MgAl2(PO4)2(OH)2·8H2O (P-1) by r2SCAN meta-GGA -> electron effective mass m<sub>e</sub>* at 22° to [011] 0.50 m₀, electron effective mass m<sub>e</sub>* at 34° to [101] 0.51 m₀, electron effective mass m<sub>e</sub>* at 17° to [11−1] 0.53 m₀
Cr<sub>2</sub>MnRb<sub>2</sub>Se<sub>6</sub> (C2/m) by r2SCAN+rVV10 -> average volume per atom 25.6 Å³/atom